| compound | space group | system | theory | remark | result |
|---|---|---|---|---|---|
| AgBF<sub>5</sub> | P4/n | O incorporated on the F sublattice (O<sub>F</sub>) (2-fold site), 10% O | DFT (r2SCAN) | - | lattice parameter a 6.653 Å; lattice parameter c 3.929 Å; ⟨d<sub>NN</sub>⟩ (dopant site, 2-fold coordination) 1.964 Å; ΔV/V (per-atom volumes) -1.721 % |
| K2NiF4-type K2CoF4 | I4/mmm | (001) surface, 6.5 Å film | MS-B86bl | doubtful: it includes the strain energy of another functional's geometry | surface formation energy 0.1 J m-2 |
| La<sub>2</sub>Pt<sub>3</sub>AgGe<sub>4</sub> | C222 | - | DFT (r2SCAN) | - | D(E) averaged from about 0.4 eV below to about 0.4 eV above E<sub>F</sub> 0.431 states/eV per atom |
| CSi3 | Pmmn | - | DFT (r2SCAN) | - | lattice parameter a 3.417 Å; lattice constant b 7.000 Å; lattice parameter c 4.947 Å; density 2.701 g cm⁻³; average nearest-neighbor distance 1.929 Å; mean nearest-neighbour distance of Si 1.936 Å |